Within GW (G0W0@PBEsol), Ge2Si [C2/m, monoclinic] (-0.5% equibiaxial strain in (001)) is found to have a computed electronic band gap of 0.87 eV.